Computed values

monoclinic SrLa$_3$Pd$_4$As$_4$ [C2/m, monoclinic]
functional: vdW-DF
remark: doubtful: it includes the strain energy of another functional's geometry
energy of mixing ΔE$_{mix}$ (reference states: LaPdAs and SrPdAs, both in space group P63/mmc): -14.35 meV atom⁻¹

orthorhombic SrLaPd$_2$As$_2$ [Imm2, orthorhombic]
functional: optPBE-vdW
remark: doubtful
energy of mixing ΔE$_{mix}$ (reference states: LaPdAs and SrPdAs, both in space group P63/mmc): -7.981 meV atom⁻¹